Computed values

strained cells' levels (r2SCAN, without spin-orbit coupling) predicts that PdS2 in C2/c (temperature: 600, bands: hse06, carriers: electrons, doping: 19) has a deformation potential constant E<sub>1</sub> for electrons of 1.8 eV.
r2SCAN+rVV10 predicts that Br<sub>2</sub>Cd<sub>2</sub>I<sub>2</sub>Te<sub>3</sub> in P-3m1 has a density of 5.67 g cm⁻³, a formation energy ΔE<sub>cp</sub> relative to the most competing phases of 46 meV/atom and an E<sub>coh</sub> per atom of 2.32 eV per atom.
r²SCAN gives BaO<sub>6</sub>RbWY in F-43m a density of 6.69 g cm⁻³, a formation energy ΔE<sub>cp</sub> relative to the most competing phases of 11 meV/atom and an E<sub>coh</sub> per atom of 6.17 eV per atom.
HSE06 gives CuIrLiRhSn<sub>2</sub>Zr<sub>2</sub> in P3m1 a theoretical band gap E<sub>g</sub> of 0.00 eV.
Boltzmann equation in PET-MAD, on a structure that the potential relaxed and DFT didn't, with Ge's mass set to 65.4 gives ZnGeN2 in Pna21 (temperature: 300, mass of: Ge, mass: 65.4) a wave-like tunneling fraction of κ<sub>L</sub> at room temperature from the Boltzmann transport equation with a machine learning potential and one element's atomic mass altered of 0.35 %, a Γ<sub>4ph</sub>/Γ<sub>total</sub> of heat-carrying modes (300 K, MLIP-based BTE, modified mass for one element) of 4.0 %, a phonon mean free path at 50% cumulative lattice thermal conductivity at room temperature (BTE, machine-learning potential, one element's mass changed) of 431.7 nm, a lattice thermal conductivity along the a axis at room temperature from the Boltzmann transport equation using a machine learning interatomic potential, with the mass of one element altered of 63.42 W/(m·K), a lattice thermal conductivity along the b axis at room temperature from the Boltzmann transport equation using a machine-learning potential with the atomic mass of one element changed of 59.89 W/(m·K) and a c-axis κ<sub>L</sub> at room temperature (MLIP, phonon BTE, one element's mass modified) of 67.78 W/(m·K).
r²SCAN predicts that C<sub>6</sub>F<sub>2</sub>Rb<sub>3</sub> in P-3m1 has a shear modulus of elasticity of 42 GPa and a Young's modulus of 104 GPa.
r2SCAN+DMFT at 600 K with no U on the anions gives CrCuO<sub>4</sub>Pt in P4<sub>1</sub>22 (double counting: following, bands: r2scan, kelvin: 600, wavelength: 633) a paramagnetic band gap in the DMFT optical calculation of 1.2 eV, a 633 nm optical reflectivity within DMFT of 36 %, an α(633 nm) from DMFT of 25.2 per μm, a DMFT absorption onset (α = 5 μm⁻¹) in the insulating state of 1.4 eV and a DMFT solar absorptance of a 200 nm film of 68 %.
r2SCAN+U with independent particles and HSE06's gap, at long wavelengths gives Mo2O5 in C2/c (gap: HSE06, wavelength: 193, thickness: 500) a n(0) (IPA) of 3.00 and a Δn(ω→0) in the IPA of 0.465.
r²SCAN gives FeH<sub>3</sub>Mg in Pm-3m a shear modulus of elasticity of 77 GPa and a Young's modulus of 192 GPa.
PBEsol predicts that CoFe<sub>3</sub>Ni<sub>4</sub> in P4/mmm has an intrinsic (phonon-limited) resistivity along the easy transport direction at room temperature of 2.44 uOhm cm, an average current spin polarisation with electron–phonon scattering alone of 89 %, a magnitude of the average transport spin polarization (electron–phonon scattering only) of 89 % and a maximum spin polarization of the phonon-limited current over all directions of 89 %.
r²SCAN gives FeP<sub>4</sub> in C222<sub>1</sub> a bulk modulus B<sub>0</sub> of 147 GPa.
r²SCAN gives CdCu<sub>3</sub> in P6<sub>3</sub>/mmc a density of 9.29 g cm⁻³, a formation energy ΔE<sub>cp</sub> relative to the most competing phases of 61 meV/atom, an E<sub>coh</sub> per atom of 3.13 eV per atom and a density of states at the Fermi level of 0.26 per eV per atom.
PBEsol gives BeNi<sub>2</sub>Si<sub>2</sub> in P-3m1 an average volume per atom of 11.2 Å3/atom.
r²SCAN predicts that BaSnO2 in P21/c has a magnetization M of 0.00 Bohr magnetons per atom.
r2SCANh predicts that Au<sub>3</sub>Ga<sub>4</sub>NaS<sub>8</sub> in C2 has a formation energy of -0.71 eV per atom.
the Bethe-Salpeter equation for an X-ray absorption spectrum (on r2SCAN's bands) predicts that BF<sub>4</sub>NO in Pnma has a BSE absorption cross-section at the first O K-edge peak of 9.52 Mb.